First-principles data

Within r2SCAN, Pr₃Cu₂Al₃ in Cmcm, #63 (remark: 4f moments left out) is found to have a net magnetic moment of 0.00 μB per atom.

Cs₂Sr₂(CO₃)₃ in I2₁3, #199 was studied in r2SCAN+rVV10, where its net magnetic moment equals 0.00 μB per atom.